Computed values

According to transition-state theory on HSE06-D3(BJ)//r²SCAN+rVV10, the reaction O-H* + HfCp(NMe2)3 → O-Hf(C5H5)(NMe2)2* + HNMe2 (HfCp(NMe2)3 = (cyclopentadienyl)tris(dimethylamido)hafnium) at a full inhibitor layer of trimethoxy(propyl)silane (bound by Si(nPr)(OMe)3 + H* → SiC5H13O2* + CH4O; 2.8 per nm²) on a-SiO2 with a surface OH coverage of 4.1 per nm² (1.45 nm² surface unit cell, gas-phase pressure of 10 Pa) (remark: not checked against measurements; a higher saddle may lie on the way; a spectator ligand has slipped on or left its metal; no saddle was found; one patch of a glass that a learned potential made; the products lie above the transition state; the slab has a lower form; with estimated vibrations) has a log10 of the net rate per site in s⁻¹, ignoring competing reactions (150 °C) of -36.1, a log10 of the net rate per site in s⁻¹, ignoring competing reactions (250 °C) of -30.0 and a log10 of the net rate per site in s⁻¹, ignoring competing reactions (350 °C) of -25.8.
At the transition-state theory on rev-vdW-DF2//r²SCAN+rVV10 level, the reaction O-H* + Ru(chd)(CO)3 → O-Ru(CO)3(chd·H)* (Ru(chd)(CO)3 = tricarbonyl(1,3-cyclohexadiene)ruthenium) on OH/NH-covered β-Si3N4(0001), with 6.0 OH nm⁻² and 6.0 NH nm⁻² (1.50 nm² surface unit cell, gas-phase pressure of 10 Pa) (remark: this method missed its lab check on sticking probabilities; a lower path may exist; the product can fall back, so it assumes a further step that takes 1 s; the slab has a lower form; with estimated vibrations) shows a log10 of the net rate per site in s⁻¹, ignoring competing reactions (150 °C) of -15.4, a log10 of the net rate per site in s⁻¹, ignoring competing reactions (250 °C) of -15.1, a log10 of the net rate per site in s⁻¹, ignoring competing reactions (350 °C) of -14.9 and a log10 of the net rate per site in s⁻¹, ignoring competing reactions (450 °C) of -14.8.